* cyclo[CCCCHCHCH] adsorbed on Al-terminated RuAl(100): rev-vdW-DF2 net Bader charge of the adsorbate -2.08 e, adsorbate-induced work function change, one adsorbate per 1.07 nm² 0.31 eV, wavenumber of the stiffest harmonic adsorbate mode 3069 cm⁻¹
* Al(CH3)3F* on Ru(0001): rev-vdW-DF2 (remark: a bond is so stretched that an adsorbate may be little more than its pieces; a pose with a barely broken bond is lower; some starts fell apart, so it may be short-lived) net Bader charge of the adsorbate -0.05 e, adsorbate-induced work function change, one adsorbate per 1.02 nm² -0.56 eV, wavenumber of the stiffest harmonic adsorbate mode 3011 cm⁻¹
* W(NtBu)2(NMe2)2 adsorbed on fluorinated α-Al2O3(0001), with 15.3 bridging F per nm², molecularly adsorbed at 0.73 per nm²: r2SCAN+rVV10 net Bader charge of the adsorbate 0.05 e, E_vac(after adsorption) − E_vac(before adsorption) -0.04 eV
* SiH4 adsorbed on bare anatase TiO2(101), coverage 0.86 per nm², intact: r2SCAN+rVV10 net Bader charge of the adsorbate 0.04 e, E_vac(after adsorption) − E_vac(before adsorption) -0.28 eV
* BF3 adsorbed on bare W(110), coverage 0.88 per nm², intact: r2SCAN+rVV10 net Bader charge of the adsorbate -0.86 e, work function change upon adsorption 0.04 eV
* adsorbed SiH3SiH2 on Si-terminated NbSi2(10-12): rev-vdW-DF2 (remark: some starts fell apart, so it may be short-lived) net Bader charge of the adsorbate -0.72 e, adsorbate-induced work function change, one adsorbate per 1.53 nm² -0.29 eV, wavenumber of the stiffest harmonic adsorbate mode 2151 cm⁻¹
* CH3O(ads) on Br-precovered Mo(110) with an Br areal density of 6.2 × 10^14 cm⁻², cell cross-section 1.12 nm^2: rev-vdW-DF2 net Bader charge of the adsorbate -0.60 e, adsorption-induced work function change -0.23 eV, wavenumber of the stiffest harmonic adsorbate mode 3017 cm⁻¹
* adsorbed CHC on Si-terminated Mo5Si3(110): rev-vdW-DF2 net Bader charge of the adsorbate -1.30 e, adsorbate-induced work function change, one adsorbate per 1.01 nm² -0.21 eV, wavenumber of the stiffest harmonic adsorbate mode 3118 cm⁻¹
* H2O adsorbate on the clean (110) surface of copper, molecularly adsorbed at 0.93 per nm²: r2SCAN+rVV10 net Bader charge of the adsorbate 0.00 e, work function change upon adsorption -0.21 eV
* atomic F adsorbed on hydroxylated rutile SnO2(110), with 4.7 terminal OH and 4.7 bridging OH per nm², surface concentration 0.78E14 cm-2: r2SCAN+rVV10 (remark: at best metastable, as a reacted form is lower in r2SCAN+rVV10) net Bader charge of the adsorbate -0.54 e, E_vac(after adsorption) − E_vac(before adsorption) 0.30 eV, magnitude of the net Hirshfeld spin moment on the adsorbate 0.37 μB
* SiF adsorbate on the silicon-terminated (112) face of tetragonal-phase WSi2: rev-vdW-DF2 (remark: the surface itself rearranges) net Bader charge of the adsorbate -0.10 e, adsorbate-induced work function change, one adsorbate per 1.24 nm² 0.17 eV, wavenumber of the stiffest harmonic adsorbate mode 816 cm⁻¹
* CHCHCO* on Co(0001): rev-vdW-DF2 net Bader charge of the adsorbate -1.01 e, adsorbate-induced work function change, one adsorbate per 0.85 nm² -0.25 eV, wavenumber of the stiffest harmonic adsorbate mode 3009 cm⁻¹
* CoCp(CO)2 adsorbed on bare bixbyite Y2O3(111), coverage 0.52 per nm², intact: r2SCAN+rVV10 net Bader charge of the adsorbate -0.30 e, E_vac(after adsorption) − E_vac(before adsorption) 0.18 eV
* dicobalt hexacarbonyl tert-butylacetylene adsorbed on 4H-SiC(0001), with one OH on each top Si atom, molecularly adsorbed at 0.56 per nm²: r2SCAN+rVV10 (remark: an idealized termination) net Bader charge of the adsorbate -0.01 e, E_vac(after adsorption) − E_vac(before adsorption) 0.18 eV
* CH2NH2 adsorbed on Si-terminated ZrSi2(021) (axes c < a < b): rev-vdW-DF2 net Bader charge of the adsorbate -0.62 e, adsorbate-induced work function change, one adsorbate per 0.92 nm² -0.78 eV, wavenumber of the stiffest harmonic adsorbate mode 3383 cm⁻¹
* AlCl3 adsorbed on Al-terminated θ-CuAl2(001) precovered with 15.7 Al per nm², cell cross-section 1.46 nm^2: rev-vdW-DF2 net Bader charge of the adsorbate -1.19 e, adsorption-induced work function change 0.39 eV, wavenumber of the stiffest harmonic adsorbate mode 506 cm⁻¹